GGA-PBE run on Si3CGe2(100) surface in I-4m2, d_slab = 5.4 Å finished: vacuum work function = 4.90 eV
GGA-PBE run on Al6WTi in P4/mmm finished: lattice constant a = 3.820 angstrom, c-axis lattice parameter = 8.459 angstrom
GGA-PBEsol run on fcc palladium finished: isotropic shear modulus μ (Hill approximation) = 51.29 GPa, Hill Young's modulus EH = 142.1 GPa, elastic modulus C11 = 243.3 GPa, elastic modulus C12 = 186.1 GPa, elastic modulus C44 = 75.82 GPa, Voigt-Reuss-Hill Poisson ratio ν_VRH = 0.385 [lab value: shear modulus 44.1 GPa (polycrystal, 293 K), Young's modulus 112 GPa (in tension), C11 227.1 GPa (cubic, single crystal), C12 175.2 GPa (280 K), C44 71.2 GPa (fcc, 0 K), Poisson's ratio 0.3893 (298 K, quasi-isotropic)]
GGA-PBEsol run on TaNbC2 in P-6m2 finished: average volume per atom = 11.3 A^3/atom